Calculated properties

bare (10-10)-oriented GaN surface, ordered monolayer of the amine C8H19N (R-NH2 → RNH2*, R = octyl), 4.06 molecules per nm², 2 per cell / rev-vdW-DF2 (remark: not checked against measurements; protons moved, so the layer isn't quite the equation's product) / ΔE_rxn per molecule (vs uncoated surface + gas, negative if favourable): -2.48 eV / energy change per unit area on reaction of the gas with the uncoated surface (negative if energy is released): -10.1 eV/nm²